DFT results

[rVV10] Mo1 S8 Sn2 W1 (Pmm2), substitutional Ga on the Sn site (Ga_Sn) (site 1 of 2), 1 out of 4: N(E) within ~0.4 eV of EF = 0.381 states/eV per atom
[r²SCAN] KFe2As2 (I4/mmm): N(E) within ~0.4 eV of EF = 0.635 states/eV per atom, spin polarization near the Fermi level = -45.95 %, highest spin magnetic moment among all atomic sites = 1.241 μB
[r²SCAN] Al1 C2 Nb4 Ru1 (P-3m1), substitutional B on the C site (B_C) (site 1 of 3), 8.33% B doping: N(E) within ~0.4 eV of EF = 0.473 states/eV per atom
[PBEsol] CoNi2Si6 (Immm): N(E) within ~0.4 eV of EF = 0.171 states/eV per atom
[r²SCAN] Pd6GeSi2 (P31m), neutral Pd vacancy (4-fold site), 27-atom cell: N(E) within ~0.4 eV of EF = 0.231 states/eV per atom
[PBEsol] Al1 C1 Nb1 Ti1 (P-6m2), substitutional Ge on the Al site (Ge_Al) (next to 6 Al and 6 Ti), 1 out of 8: N(E) within ~0.4 eV of EF = 0.344 states/eV per atom
[PBE] HfTiSe2Te2 (P3m1), As substituting for Se (next to 3 Hf), 12.5% As: N(E) within ~0.4 eV of EF = 0.351 states/eV per atom
[PBE] Co1 Ni1 Si4 (Pmmn), substitutional Sb on the Si site (Sb_Si) (10-fold site), 1 out of 16: N(E) within ~0.4 eV of EF = 0.183 states/eV per atom
[r²SCAN] ordered GeS0.5Se1.5, isolated sheet: N(E) within ~0.4 eV of EF = 0.162 states/eV per atom
[r2SCAN+SOC] Mo1 Ni1 P1 (P-62m): N(E) within ~0.4 eV of EF = 0.612 states/eV per atom
[optB88-vdW] B2 ruthenium aluminide: N(E) within ~0.4 eV of EF = 0.690 states/eV per atom
[PBE+D3] Mg14ZnGa (Amm2), Ag substituting for Mg (site 7 of 7), 1 in 28: N(E) within ~0.4 eV of EF = 0.338 states/eV per atom
[PBE] C15 HfW2 (Fd-3m): N(E) within ~0.4 eV of EF = 0.460 states/eV per atom
[rSCAN] ZrMo2N3 (Cmc21): N(E) within ~0.4 eV of EF = 0.287 states/eV per atom
[PBE] Mo3 N4 Ta1 (P-6m2): N(E) within ~0.4 eV of EF = 0.345 states/eV per atom
[rVV10] Co2 W1 (Fd-3m): N(E) within ~0.4 eV of EF = 1.562 states/eV per atom
[PBE] Ir2 Si2 Zn1 (P-3m1), substitutional Ge on the Si site (Ge_Si), 8.33% Ge doping: N(E) within ~0.4 eV of EF = 0.309 states/eV per atom
[rev-vdW-DF2] Si3 Ta2 Ti3 (Ama2), substitutional Sb on the Si site (Sb_Si) (site 3 of 3), 1 out of 12: N(E) within ~0.4 eV of EF = 0.763 states/eV per atom
[r²SCAN] C2 Ge2 Si3 Sn1 (P3m1): N(E) within ~0.4 eV of EF = 0.095 states/eV per atom
[PBE] rock-salt ZrN (Fm-3m), neutral H interstitial, 32-atom cell: N(E) within ~0.4 eV of EF = 0.303 states/eV per atom
[PBE] C3 Hf1 Nb1 Ti1 (P3m1): N(E) within ~0.4 eV of EF = 0.263 states/eV per atom, modulus of rigidity (Hill average) = 195.8 GPa, Young's modulus (Voigt–Reuss–Hill average) = 470.0 GPa, stiffness matrix element C11 = 519.5 GPa, stiffness matrix element C12 = 127.8 GPa, stiffness matrix element C13 = 139.8 GPa
[r²SCAN] ordered Hf0.25Zr0.75C (Cmmm): N(E) within ~0.4 eV of EF = 0.138 states/eV per atom
[PBEsol] Hf1 N4 Nb1 Ti2 (P-1), neutral Ti-on-Nb antisite defect (Ti_Nb), 32 atoms per supercell: N(E) within ~0.4 eV of EF = 0.398 states/eV per atom
[PBE] Al1 C1 Hf1 Nb1 (P-3m1), substitutional Ga on the Al site (Ga_Al), 1 out of 8: N(E) within ~0.4 eV of EF = 0.347 states/eV per atom
[revTPSS] ordered Si3.5Ge2.5C (R3m), substitutional Bi on the Ge site (Bi_Ge) (site 4 of 5), 1 out of 15: N(E) within ~0.4 eV of EF = 0.142 states/eV per atom
[PBE] Co3 Ge1 Si3 Ti2 (Amm2): N(E) within ~0.4 eV of EF = 0.767 states/eV per atom
[LDA] ordered Hf0.5Ti0.5N (P1), neutral vacant Ti site (Vac_Ti) (site 1 of 3), 24 atoms per supercell: N(E) within ~0.4 eV of EF = 0.316 states/eV per atom
[PW91] W2Co2BP (Pmn21): N(E) within ~0.4 eV of EF = 0.616 states/eV per atom
[r²SCAN] Ga5 Pd1 (I4/mcm), substitutional In on the Pd site (In_Pd), 1 out of 4 (remark: doubtful): N(E) within ~0.4 eV of EF = 0.272 states/eV per atom
[PBE+D3(BJ)] TiMoS2Se2 (P-6m2), In substituting for Ti, 1 in 4: N(E) within ~0.4 eV of EF = 0.344 states/eV per atom
[PBE] ordered Al0.5Ga0.5P (P4/mmm): N(E) within ~0.4 eV of EF = 0.409 states/eV per atom
[PBE+D3(BJ)] 2H-niobium diselenide, neutral interstitial O (O_i), 24 atoms per supercell: N(E) within ~0.4 eV of EF = 0.530 states/eV per atom